Simulation summary

PBE0-D3(BJ)//ωB97X-D3(BJ) gives the gas-phase reaction Mo(CO)5 + Si(NH2)(OSiH3)3 → MoH(NHSi(OSiH3)3)(CO)5 (second reactant: a molecular model of an amino group on oxide; surface modeled: silicon oxynitride) (remark: not checked against measurements; the pair has a much lower bound form, so the molecule may stay on the site instead; the path may end in a higher isomer of the product) an enthalpy of reaction at 298 K of 23.9 kJ mol⁻¹.
HSE06 hybrid DFT predicts that interstitial C close to the interfaces between SiO2 and both polar basal faces of 4H-SiC (model 3) (4.8 Å into the amorphous SiO2 from interface 1, the Si face, (0001), of 4H-SiC against SiO2, bonded to 1 O + 1 Si at charge +2, bonded to 1 O + 2 Si at charge -2) (remark: one site in one model; its depth differs with its charge; this method missed its lab check) has an isotropic 17O hyperfine splitting constant of the atom bearing the most spin density, in the +1 charge state of -30.2 MHz.
HSE06 on r²SCAN geometries predicts that a Ga atom (bonded to 4 O; 3.84 Å from the defect) at an O vacancy holding one H (charge -1; as H on metal; the missing O was bonded to 2 Ga and 1 Zn; nearest metals Ga at 1.4 Å, Ga at 1.6 Å, Zn at 1.7 Å, Zn at 3.2 Å and Zn at 3.3 Å) in amorphous gallium zinc oxide with an atomic Ga:Zn ratio of 1:5 (remark: such values missed their lab check; a learned potential made the glass; it may ionize in a larger cell; metals trap two of the electrons, and in HSE06 such forms are almost never as stable as charge +1) has a NQCC C_Q for Ga-71 of -23.7 MHz.
r2SCAN meta-GGA predicts that a H–In defect pair (H_i–In_Hf) in monoclinic hafnia (P21/c, no. 14) (net spin 1 μB at charge -1 and 0 μB at charge -2, in a metastable form at charge -1) (remark: one charge is never the lowest (negative U); the pair isn't bound at some charges; this method missed its lab check) has a trap level E_t − E_v (−/2−) of 2.19 eV and a trap depth E_c − E_t (−/2−) of 2.40 eV.
DFT (PBEsol) gives the band of the wag of NH2 bonded to Hf and Si (mixed with the twist of NH2 bonded to Hf and Si; the highest in wavenumber of 4 such; one mode per cell) at the reacting site after the step N-H* + HfBr4 → N-HfBr3* + HBr on NH2/NH-terminated β-Si3N4(0001) (6.0 NH2 nm⁻², 6.0 NH nm⁻²) (1.5 nm² cell) (remark: such values missed their lab check in r2SCAN+rVV10; the product may have lower forms) a harm. freq. of 1056 1/cm.
HSE06 hybrid DFT predicts that a Ga–Ga defect pair (Ga_Sn–Ga_Sn) in cassiterite (tin dioxide) (in its lowest form at each charge) (remark: the pair may not be bound; not checked against measurements) has a change in charged-state formation energy at E_F = VBM, q = -2, hydrostatic ΔV/V = -1.5% of -143 meV, a change in charged-state formation energy at E_F = VBM, q = -2, hydrostatic ΔV/V = +1.5% of 127 meV, a formation enthalpy change of the defect in charge state -2 with -2% equibiaxial strain in the (001) plane, Fermi energy at the valence-band edge of -158 meV, a formation enthalpy change of the defect in charge state -2 with +2% equibiaxial strain in the (001) plane, Fermi energy at the valence-band edge of 65 meV, a change in defect formation energy at -1% strain under uniaxial stress along [100], charge state -2, Fermi level at the VBM of -7 meV and a change in defect formation energy at +1% strain under uniaxial stress along [100], charge state -2, Fermi level at the VBM of 16 meV.
DFT (PBEsol) gives the band of the Mo-O stretch of O bonded to Mo (one mode per cell) at the reacting site after the step O-MoOCl3* + H2O → O-MoOCl2(OH)* + HCl (earlier: MoOCl4 binds at O-H and loses Cl as HCl) on SiO2(101) (α-cristobalite, 4.9 single silanols/nm²) (1.6 nm² cell) (remark: the product may have lower forms) an avg. bond length (stretching bonds) of 1.662 angstrom.
DFT (PBEsol) gives K interstitial migration in anatase titanium dioxide (path: the lowest for long-range travel, charge +1) (remark: not checked against measurements) a diffusion barrier of 0.77 eV, a migration volume (positive if pressure raises the barrier) of 2.7 Å^3, a ∂E_m/∂ε_biax in the (001) plane, tensile strain positive of -94 meV/%, a minimum strain derivative of the migration barrier over orientations, uniaxial stress along [100] (tensile strain positive) of -193 meV/% and a max. dE_m/dε over orientations (uniaxial stress ∥ [100], tensile ε > 0) of 116 meV/%.